Task: estimate the r²SCAN ΔSCF on HSE06 geometries result for an O atom (bonded to 1 Si at 1.61 Å and 1 Al at 1.72 Å with an angle of 124°; 0.2 Å into the amorphous SiO2 from the interface) in a stack of Al2O3 on SiO2 (both amorphous) (remark: atoms' shifts narrowly missed their lab check; one small model of the interface; includes this model's interface dipole).
Answer: core-level shift (CLS) of O 1s from its mean binding energy at interior sites of the amorphous Al2O3 0.07 eV

Q: What does r²SCAN ΔSCF on r²SCAN+rVV10 geometries give for an O atom (in CHO; bonded to C, and to Ir of the surface) of reacted HCHO (split into CHO (on Ir and O) and H (on Ir)) on Ir(111)-(2×2) with 0.25 ML of O in fcc sites (coverage 0.98 per nm²) (remark: not checked against measurements; other products may be lower)?
A: The O 1s binding energy shift relative to O bonded to C in gas-phase HCHO (work function of the adsorbate-free surface added) is -2.30 eV, the initial-state part of BE(O 1s) + Φ(adsorbate-free surface) − BE(1s of C-bonded O in HCHO gas) is 1.57 eV and the core-hole screening part of the O 1s CLS relative to O bonded to C in an isolated HCHO molecule, with the pre-adsorption surface work function added to the binding energy is -3.87 eV.

Q: What does HSE06 ΔSCF on r²SCAN geometries give for an O atom (neighbours Zn at 1.91 Å (which has 4 O), Zn at 1.99 Å (4 O), Zn at 2.06 Å (4 O), In at 2.17 Å (6 O)) in amorphous In-Ga-Zn oxide (In:Ga:Zn = 1:1:4) (defect-free, quenched sample 2) (remark: not checked against measurements; a learned potential made the glass)?
A: The O 1s core-level binding energy shift relative to the O average in the defect-free film is 0.26 eV.

Task: estimate the PBEsol ΔSCF on r²SCAN+rVV10 geometries result for an O atom (in ClMoO2; bonded to Mo, and to Zn of the surface) of reacted MoO2Cl2 (split into ClMoO2 (on F, O and Zn) and Cl (on Zn)) on fluorinated wurtzite ZnO(10-10), with 11.9 F per nm² (coverage 0.75 per nm²) (remark: not checked against measurements; the surface is metastable, as it has a lower form; other products may be lower; less sure, as electrons probably drifted into a level that the hole pulls down).
Answer: O 1s binding energy shift relative to O bonded to Mo in gas-phase MoO2Cl2 -0.71 eV

Task: estimate the LAK ΔSCF on r²SCAN geometries result for an O atom (of a hydroxyl; neighbours Ga at 1.90 Å (which has 4 O), Zn at 2.08 Å (4 O), Zn at 2.18 Å (4 O); H at 1.005 Å; 1.01 Å from the defect) at interstitial H (charge -1; as a hydroxyl; nearest metals Ga at 2.3 Å, Zn at 2.4 Å, Zn at 2.7 Å, Zn at 2.8 Å and In at 3.0 Å) in amorphous In-Ga-Zn oxide (In:Ga:Zn = 1:3:6) (remark: a learned potential made the glass; metals trap two of the electrons, and in HSE06 such forms are almost never as stable as charge +1; without the cell's charged background, about 0.2 eV higher per unit of positive charge).
Answer: O 1s core-level binding energy shift relative to the O average in the defect-free film 2.12 eV

Task: estimate the r²SCAN ΔSCF result for an O atom (neighbours Ga at 1.88 Å (which has 4 O), Zn at 1.93 Å (4 O), Zn at 2.08 Å (4 O), Zn at 2.11 Å (4 O); 2.5 Å from the defect) at an O vacancy (charge +2; the missing O was bonded to 1 In, 1 Ga and 2 Zn; nearest metals Zn at 2.1 Å, In at 2.2 Å, Zn at 2.3 Å, Ga at 2.6 Å and Ga at 3.6 Å) in non-crystalline InGaZnO4 formed by cooling at 3 kelvin per picosecond (remark: not checked against measurements; a learned potential made the glass; includes a lasting rearrangement of the glass; without the cell's charged background, about 0.2 eV higher per unit of positive charge).
Answer: O 1s core-level binding energy shift relative to the O average in the defect-free film 0.10 eV

Q: What does PBEsol ΔSCF on HSE06 geometries give for an O atom (bonded to 1 H at 1.07 Å and 3 Ga at 1.92 to 2.09 Å; bonded to the added H; 3.7 Å into the β-Ga2O3 from the interface) at an O vacancy with added H (charge +3; 4.6 Å into the β-Ga2O3 from the interface) in a stack of amorphous Al2O3 on β-Ga2O3(-201) (remark: atoms' shifts narrowly missed their lab check; one small model of the interface; the glass has partly ordered; includes a wider rearrangement of the stack; atoms move off their sites; the passivant doesn't stay bonded at the defect)?
A: The core-level O 1s binding-energy shift (relative to the mean line inside the β-Ga2O3 without the defect) is 2.29 eV, the initial-state part of the O 1s shift (relative to the mean line inside the β-Ga2O3 without the defect) is 1.89 eV and the final-state (screening) part of the O 1s shift (relative to the mean line inside the β-Ga2O3 without the defect) is 0.40 eV.

Q: What does LAK ΔSCF on r²SCAN geometries give for an O atom (neighbours Zn at 1.91 Å (which has 4 O), In at 2.10 Å (6 O), In at 2.14 Å (5 O); 2.8 Å from the defect) at interstitial H (charge -1; as H on metal; nearest metals Zn at 1.7 Å, In at 1.9 Å, Zn at 2.3 Å, In at 2.7 Å and In at 3.3 Å) in non-crystalline In–Ga–Zn oxide with [In]:[Ga]:[Zn] = 3:1:1 (remark: not checked against measurements; a learned potential made the glass; usually not the lowest form at this charge; includes a lasting rearrangement of the glass; without the cell's charged background, about 0.2 eV higher per unit of positive charge)?
A: The O 1s core-level binding energy shift relative to the O average in the defect-free film is -0.82 eV.